Q: What does DFT (r2SCAN) give for Zr6ZnSb2 in P31m?
A: The lattice parameter along the a axis is 7.697 angstrom and the c lattice constant is 3.851 angstrom.

Q: What does hybrid DFT (HSE06) give for Ir2Sn in Pnma?
A: The heat of formation is -0.09 eV/atom.

Q: What does DFT (r2SCAN) give for ZrTa5C6 in Cmmm?
A: The lattice parameter along the a axis is 4.507 angstrom, the unit-cell edge length b is 13.49 angstrom, the c lattice constant is 4.507 angstrom, the density is 12.95 g/cm3, the average nearest-neighbor distance is 2.232 angstrom and the minimum atomic pair distance r_min is 2.209 angstrom.

Task: estimate the SevenNet-0 (machine-learned potential) result for Pd2Co2Ni2SiGe2 in Pm.
Answer: transverse sound velocity vt of the polycrystalline aggregate 2.092 km s⁻¹ and θD^el 300.6 K

Q: What does DFT (r2SCAN) give for the (100) surface of RhPd3 in I4/mmm (7.7 Å film)?
A: The total magnetic moment per atom is 0.61 μ_B/atom.

Task: estimate the SCAN result for InAgGa2S4 in I4/m (remark: doubtful: it includes the strain energy of another functional's geometry).
Answer: ΔH_mix relative to InGaS2 (I4/mcm) and AgGaS2 (I4/mcm) 22.9 meV per atom

Q: What does DFT (r2SCAN) give for ScTi2Co3 in P4/mmm?
A: The lattice parameter along the a axis is 3.026 angstrom, the c lattice constant is 9.208 angstrom, the density is 6.251 g/cm3, the average nearest-neighbor distance is 2.588 angstrom and the minimum atomic pair distance r_min is 2.539 angstrom.

Q: What does HISS give for the ordered Mg0.5Zn0.5S(010) surface in Pnma (5.5 Å film) (remark: doubtful: it includes the strain energy of another functional's geometry)?
A: The surface energy is 0.78 J/m^2.

Q: What does DFT (r2SCAN) give for the NiAgCu4(10-10) surface in P-3m1 (4.5 Å film)?
A: The surface energy is 1.56 J/m^2.

Task: estimate the r²SCAN+D4 result for Li4CuNBr2 in Immm.
Answer: V/N 17.0 Å³ per atom

Task: estimate the DFT (r2SCAN) result for Ba3STeSe in P2/m.
Answer: arithmetic mean of the Voigt and Reuss shear moduli 21.62 GPa, Young's modulus (Voigt–Reuss–Hill average) 54.32 GPa, isotropic Poisson ratio (VRH) 0.256, longitudinal sound speed in the polycrystalline material 3.722 km s⁻¹, transverse sound velocity vt of the polycrystalline aggregate 2.131 km s⁻¹ and θD^el 210.0 K

Q: What does hybrid DFT (HSE06) give for the LiScPdSn(110) surface in F-43m (4.6 Å film)?
A: The calculated smallest valence-to-conduction band gap at the same k-point is 0.352 eV.

Q: What does DFT (r2SCAN) give for BaCoSi in P4/nmm?
A: The density of electronic states g(E) within roughly 0.4 eV on either side of the Fermi level is 0.577 states/eV per atom, the spin polarization P close to the Fermi level is -9.54 % and the maximum atom-resolved spin moment is 0.061 μB.

Task: estimate the SOGGA11 result for Ni2Cu4Sn7Sb in Pm.
Answer: density of electronic states g(E) within roughly 0.4 eV on either side of the Fermi level 0.403 states/eV per atom

Q: What does HISS give for a neutral hafnium-on-gallium antisite in Hf3Co3Ga in Cmcm (42-atom cell)?
A: The density of electronic states g(E) within roughly 0.4 eV on either side of the Fermi level is 0.482 states/eV per atom.

Task: estimate the DFT (r2SCAN) result for a neutral antimony-on-copper antisite (site 1 of 2) in Pd5Cu2Sb in Fmmm (32-atom cell, from the pure elements).
Answer: defect formation enthalpy ΔHf -0.69 eV

Task: estimate the hybrid DFT (HSE06) result for the TiTa2NbC4(100) surface in I-4m2 (8.8 Å film).
Answer: calculated band gap Eg 0.00 eV

Task: estimate the r²SCAN+rVV10+SOC result for the NbPt2(110) surface in I4/mmm (7.2 Å film).
Answer: work function φ 4.88 eV

Q: What does hybrid DFT (HSE06) give for a neutral O interstitial in Nb6SnS8 in P-3 (30-atom cell, from the pure elements) (remark: doubtful: it includes the strain energy of another functional's geometry)?
A: The defect formation enthalpy ΔHf is -2.07 eV.

Task: estimate the DFT (PBEsol) result for a niobium dopant on a tungsten site in B2 W0.5Mo0.5 (6.25% Nb).
Answer: density of electronic states g(E) within roughly 0.4 eV on either side of the Fermi level 0.533 states/eV per atom

Q: What does DFT (r2SCAN) give for a phosphorus dopant on an oxygen site in BaW4O12 in Im-3m (1 in 24)?
A: The lattice parameter along the a axis is 7.771 angstrom, the average bond length at the dopant site (2 nearest neighbors) is 2.340 angstrom and the relative change in volume per atom is 1.893 %.

Q: What does PET-OMAD-S (machine-learned potential) give for a neutral H interstitial in HfRh6Ge3P in P-6m2 (33-atom cell, from the pure elements)?
A: The defect formation enthalpy ΔHf is 0.39 eV.

Task: estimate the N12-SX result for a sheet of ordered Hf0.75Zr0.25S2 in R-3m (2 layers).
Answer: ionization potential (IP) 6.97 eV

Task: estimate the rev-vdW-DF2 result for a sheet of YHBrI in R3m (2 layers) (remark: doubtful).
Answer: ionization potential (IP) 6.43 eV

Q: What does DFT-LDA give for a neutral silicon vacancy defect (site 6 of 6) in SnSi3C in R3m (40-atom cell)?
A: The density of electronic states g(E) within roughly 0.4 eV on either side of the Fermi level is 0.155 states/eV per atom.

Task: estimate the HISS result for a (010) film of Ga2PAs (about 14 Å thick ({11-20} on the underlying hexagonal axes), with Sb for the outermost As).
Answer: CBM depth below vacuum 4.06 eV

Task: estimate the DFT (r2SCAN) result for the (110) surface of TiPdNiAl in F-43m (12.8 Å film).
Answer: average nearest-neighbor distance 2.544 angstrom, slab thickness d between the centres of the outermost atoms 10.75 angstrom and minimum atomic pair distance r_min 2.418 angstrom

Q: What does SevenNet-l3i5 (machine-learned potential) give for Mn5Co in Cmmm (remark: without LO-TO splitting)?
A: The ω_max(Γ) is 321 1/cm.

Task: estimate the DFT (r2SCAN) result for FeRhNi2 in I4/mmm (remark: without LO-TO splitting).
Answer: ω_max(Γ) 267 1/cm

Q: What does MACE-MPA-0 (machine-learned potential) give for ordered FeSi0.75Ge0.25 in Im-3m?
A: The heat of formation is -0.35 eV/atom.

Q: What does DFT (r2SCAN) give for a tellurium dopant on a bismuth site in Ba5Bi3 in P63/mcm (1 in 12)?
A: The density of electronic states g(E) within roughly 0.4 eV on either side of the Fermi level is 0.430 states/eV per atom.

Task: estimate the SG4 result for a neutral hafnium-on-molybdenum antisite in Hf2MoN3 in P-6m2 (48-atom cell).
Answer: density of electronic states g(E) within roughly 0.4 eV on either side of the Fermi level 0.487 states/eV per atom